Calculated properties

With r²SCAN, we obtain for Hg2P2O7·2H2O (P-1) a ratio of bulk to shear moduli (K/G) of 2.18, a longitudinal sound velocity of 3.53 km s⁻¹, a shear-wave speed c_s of 1.88 km s⁻¹, a mean acoustic wave velocity of 2.10 km s⁻¹, a T_Debye of 280 K and a minimum lattice thermal conductivity κ_min of 0.81 W/m-K.
With r²SCAN, we obtain for Hf3Co2Au (#123) (remark: metallic, and in good metals electrons carry most of the heat) a ratio of bulk to shear moduli (K/G) of 2.58, a longitudinal sound velocity of 4.08 km s⁻¹, a shear-wave speed c_s of 2.06 km s⁻¹, a mean acoustic wave velocity of 2.31 km s⁻¹, a T_Debye of 267 K and a minimum lattice thermal conductivity κ_min of 0.69 W/m-K.
With r2SCAN+rVV10, we obtain for Y6Sb2As3Te (#12) (remark: metallic, and in good metals electrons carry most of the heat) a ratio of bulk to shear moduli (K/G) of 1.50, a longitudinal sound velocity of 4.94 km s⁻¹, a shear-wave speed c_s of 2.93 km s⁻¹, a mean acoustic wave velocity of 3.25 km s⁻¹, a T_Debye of 323 K and a minimum lattice thermal conductivity κ_min of 0.67 W/m-K.
Calculations on Ca4Bi6O13 (#38) with r²SCAN yield a ratio of bulk to shear moduli (K/G) of 2.22, a longitudinal sound velocity of 3.79 km s⁻¹, a shear-wave speed c_s of 2.01 km s⁻¹, a mean acoustic wave velocity of 2.24 km s⁻¹, a T_Debye of 264 K and a minimum lattice thermal conductivity κ_min of 0.68 W/m-K.